Calculated properties

Q: What does DFT-r2SCAN give for perovskite potassium trifluoromagnesate (anion: F)?
A: The ΔE_hydrolysis (to HF) is 0.74 eV per H₂O.

Task: estimate the r2SCAN+rVV10 result for Hf3TiGe7TcF32 [Cm] (anion: F).
Answer: ΔE_hydrolysis (to HF) 0.05 eV per H₂O